Calculated properties

[PET-OMat-S (machine-learned potential)] MoPt2S4Te2 (C2/m): K0 = 24 GPa
[PET-OMat-S (machine-learned potential)] IrRhZnGa (F-43m): K0 = 196 GPa
[MACE-MPA-0 (machine-learned potential)] HfMoW2O10 (Cm): K0 = 167 GPa
[DFT-PBEsol] EuPtAl2 (Cmcm): K0 = 69 GPa
[MACE-MPA-0 (machine-learned potential)] Mn7CuO8 (P4/mmm) (remark: not the ground state): K0 = 150 GPa
[SevenNet-l3i5 (machine-learned potential)] YInHf2O7 (Imma), on the lattice of YInIr2O7: K0 = 227 GPa
[PET-OMAD-S (machine-learned potential)] RuCuZn2 (Fm-3m): K0 = 167 GPa
[DFT-HSE06] Ir3Zn4 (R-3m): K0 = 171 GPa
[DFT-r2SCAN] In3Ag2Co2Sb3 (P3m1): K0 = 75 GPa
[MACE-MPA-0 (machine-learned potential)] K3OsS4 (I4/mmm) (remark: doubtful: it relaxed to a cell whose proportions differ from the given one's by over 8%): K0 = 21 GPa
[MACE-MPA-0 (machine-learned potential)] EuNi4Sb2 (P42/mnm): K0 = 100 GPa
[PET-OMat-S (machine-learned potential)] TiNi2Ga (P4/mmm): K0 = 150 GPa